First-principles data

- SrLa2Ag3Au3 in P-62m, No. 189: WC (remark: doubtful: it includes the strain energy of another functional's geometry) ΔH_f -0.49 eV atom⁻¹
- Au2GaSn2 in Cmc21, No. 36, [010] axis strained uniaxially by -2.4%: DFT-PBEsol DOS within ~0.2 eV of E_F 0.262 states/eV per atom, strain-induced change in total energy 2.647 meV atom⁻¹, uniaxial stress (tension positive) -1.546 GPa